ScMn2Ga4(101) surface (I4/mmm), film 4.0 angstroms in thickness by DFT (r2SCAN) => total magnetic moment per atom 1.13 Bohr magnetons per atom
SnPtSe4 (C2/m), sheet, 1 layer by optB88-vdW => E_vac − E_VBM 5.64 eV
Au7Ag3 (C2/m), Cd(Ag) center (next to 2 Ag and 10 Au), 16.7% Cd substitution by hybrid DFT (HSE06) (remark: doubtful: the k-mesh, or the interpolation on it, may be too coarse) => electronic density of states near the Fermi level (within about 0.4 eV) 0.218 states/eV per atom
C15 NbCr2 (Fd-3m) by r2SCAN+rVV10 => electronic density of states near the Fermi level (within about 0.4 eV) 1.033 states/eV per atom
LiSeAsS(010) surface (Cm), film 7.9 angstroms in thickness by DFT-PBEsol => average distance from each atom to its closest neighbor 2.338 Å, extent of the slab's atomic coordinates along the surface normal 5.289 Å, smallest interatomic separation 2.178 Å
PtFeO2(11-20) surface (R-3m), film 8.3 angstroms in thickness by r2SCAN+rVV10 => total magnetic moment per atom 1.17 Bohr magnetons per atom
L12 VCo3, Ag(Co) center, 1 in every 24 substituted by DFT (r2SCAN) => length of lattice vector a 3.500 Å, doped-site bond distance d_avg, averaged over the 12 nearest neighbours 2.551 Å, ΔV_atom/V_atom 2.117 %
Ga7As5Sb2 (P1), neutral O(i) center, 28-atom cell, chemical potentials of the pure elements by r2SCAN+D3(BJ)-ATM => ΔEf -1.11 eV